a regular Si-Si bond near the interface of SiO2 on Si(001) (model 2) (1.9 Å into the Si from interface 1, total charge 0, reaction: Si-Si + NH3 → Si-NH2 + H-Si) was studied in HSE06 (remark: one path at one site in one model; an end point may not be fully relaxed; more than one step, with one saddle converged; not checked against measurements), where its energy of the transition state relative to the neutral site alone and NH3 in the gas equals 2.18 eV.